Crystal & Symmetry & Case & Functional & Lattice constant a [Å] & Lattice constant c [Å] & Mean distance from the doped site to its 12 nearest neighbours [Å] & Change in volume per atom [%] \\
\hline
WAl$_5$ & P6$_3$22, No. 182 & Cu dopant on a W site, 1 in every 6 substituted & r2SCAN & 4.854 & 8.899 & 2.785 & 0.151 \\